When the gas-phase dissociative ionization e⁻ + SiF(NMe2)2 → SiF(NMe2)⁺ + NMe2 + 2 e⁻ is calculated with B2GP-PLYP-D3(BJ)//ωB97X-D3(BJ) (remark: not checked against measurements), the thermochemical threshold energy at 0 K is 10.68 eV. We ran CCSD(T)//ωB97X-D3(BJ) on dissociative electron capture by gaseous AsOI2 to give AsI2 + O⁻ (remark: not checked against measurements) and found that its thermochemical threshold energy at 0 K is 2.08 eV. We ran ωB97M-V//ωB97X-D3(BJ) on the dissociative (e,2e) reaction of gas-phase IrHF leading to neutral IrF and the H⁺ ion (remark: not checked against measurements; includes a large, rough spin-orbit shift; a ground state's spin is unsure) and found that its thermochemical threshold energy at 0 K is 16.30 eV. We ran B2GP-PLYP-D3(BJ)//ωB97X-D3(BJ) on dissociative electron ionisation of an isolated TiI2 molecule into TiI⁺, atomic iodine and 2 outgoing electrons (remark: not checked against measurements; includes a large, rough spin-orbit shift) and found that its thermochemical threshold energy at 0 K is 10.46 eV. We ran r²SCAN-D4//ωB97X-D3(BJ) on the gas-phase dissociative ionization e⁻ + AlMe(SH) → AlMe + SH⁺ + 2 e⁻ (remark: not checked against measurements) and found that its thermochemical threshold energy at 0 K is 13.22 eV. When the gas-phase dissociative ionization e⁻ + TiCl3(OEt) → TiCl2(OEt) + Cl⁺ + 2 e⁻ is calculated with PBE0-D3(BJ)//ωB97X-D3(BJ) (remark: not checked against measurements), the thermochemical threshold energy at 0 K is 16.94 eV. When the gas-phase dissociative electron attachment e⁻ + Cu(OAc)2 → Cu(OAc)⁻ (rearranged) + OAc is calculated with B2GP-PLYP-D3(BJ)//ωB97X-D3(BJ) (remark: not checked against measurements), the thermochemical threshold energy at 0 K is 1.91 eV. We ran CCSD(T)//ωB97X-D3(BJ) on the gas-phase ion-pair formation e⁻ + BuPO3H2 → CH3CH2CH2CH2P(O)OH⁺ + OH⁻ + e⁻ (parent molecule: butylphosphonic acid) (remark: not checked against measurements) and found that its thermochemical threshold energy at 0 K is 10.49 eV. When the gas-phase dissociative ionization e⁻ + ZnEt(OEt) → Zn(OEt) + C2H5⁺ + 2 e⁻ is calculated with r²SCAN-D4//ωB97X-D3(BJ) (remark: not checked against measurements), the thermochemical threshold energy at 0 K is 11.01 eV. When the gas-phase dissociative electron attachment e⁻ + Al(OMe) → Al + OCH3⁻ is calculated with ωB97M-V//ωB97X-D3(BJ) (remark: not checked against measurements), the thermochemical threshold energy at 0 K is 3.61 eV. We ran CCSD(T)//ωB97X-D3(BJ) on the gas-phase DEA channel LaBr2(NH2) + e⁻ → LaBr2⁻ + NH2 (remark: not checked against measurements) and found that its thermochemical threshold energy at 0 K is 2.70 eV. When the gas-phase dissociative ionization e⁻ + PMe2Ph → PMe2 + Ph⁺ + 2 e⁻ is calculated with B2GP-PLYP-D3(BJ)//ωB97X-D3(BJ) (remark: not checked against measurements), the thermochemical threshold energy at 0 K is 11.75 eV. We ran B2GP-PLYP-D3(BJ)//ωB97X-D3(BJ) on dissociative electron attachment to gas-phase CFClI yielding CFCl⁻ + I (remark: not checked against measurements) and found that its thermochemical threshold energy at 0 K is 0.22 eV. When the gas-phase ion-pair formation e⁻ + ZnEt(NH2) → ZnEt⁺ + NH2⁻ + e⁻ is calculated with r²SCAN-D4//ωB97X-D3(BJ) (remark: not checked against measurements), the thermochemical threshold energy at 0 K is 9.94 eV. We ran r²SCAN-D4//ωB97X-D3(BJ) on F⁻ formation from gaseous SiFBr by electron-induced ion-pair dissociation, leaving SiBr⁺ (remark: not checked against measurements) and found that its thermochemical threshold energy at 0 K is 10.31 eV. We ran B2GP-PLYP-D3(BJ)//ωB97X-D3(BJ) on the gas-phase DEA channel AuCl(CO) + e⁻ → AuCl⁻ + CO (remark: not checked against measurements) and found that its thermochemical threshold energy at 0 K is 0.30 eV. When the gas-phase dissociative electron attachment e⁻ + AlMe(NH2)2 → Al(NH2)2⁻ + CH3 is calculated with ωB97M-V//ωB97X-D3(BJ) (remark: not checked against measurements), the thermochemical threshold energy at 0 K is 2.65 eV. We ran ωB97M-V//ωB97X-D3(BJ) on the gas-phase ion-pair formation e⁻ + Hf(OEt) → Hf⁺ + OEt⁻ + e⁻ (remark: not checked against measurements; spin-contaminated; an atom's spin-orbit lowering may be too small) and found that its thermochemical threshold energy at 0 K is 10.04 eV. We ran B2GP-PLYP-D3(BJ)//ωB97X-D3(BJ) on the gas-phase ion-pair formation e⁻ + IrCp(CO)(PMe3) → Ir(CO)(PMe3)⁺ + Cp⁻ + e⁻ (remark: not checked against measurements) and found that its thermochemical threshold energy at 0 K is 9.11 eV. When the gas-phase dissociative ionization e⁻ + CI2 → CI + I⁺ + 2 e⁻ is calculated with r²SCAN-D4//ωB97X-D3(BJ), the thermochemical threshold energy at 0 K is 12.53 eV. We ran CCSD(T)//ωB97X-D3(BJ) on dissociative electron ionisation of an isolated CClBr2I molecule into CBr2I⁺, atomic chlorine and 2 outgoing electrons and found that its thermochemical threshold energy at 0 K is 10.54 eV. When electron ionization of gaseous P(NCO)3 with neutral loss of P(NCO)2 to leave NCO⁺ and 2 free electrons is calculated with B2GP-PLYP-D3(BJ)//ωB97X-D3(BJ) (remark: not checked against measurements), the thermochemical threshold energy at 0 K is 15.42 eV. We ran B2GP-PLYP-D3(BJ)//ωB97X-D3(BJ) on the dissociative (e,2e) reaction of gas-phase GeClI3 leading to neutral GeI3 and the Cl⁺ ion (remark: not checked against measurements) and found that its thermochemical threshold energy at 0 K is 16.36 eV. When the gas-phase dissociative ionization e⁻ + Me2S → SMe⁺ + CH3 + 2 e⁻ (parent molecule: dimethyl sulfide) is calculated with B2GP-PLYP-D3(BJ)//ωB97X-D3(BJ) (remark: not checked against measurements), the thermochemical threshold energy at 0 K is 12.12 eV.